Computed values

formula & space group & functional & remark & alloy formation enthalpy from the Cm parent compounds Bi$_4$STe$_5$ and Bi$_4$SSe$_5$ [meV per atom] \\
\hline
Bi$_4$STe$_2$Se$_3$ & Cm, monoclinic & r2SCANh & doubtful: it includes the strain energy of another functional's geometry & 12.56 \\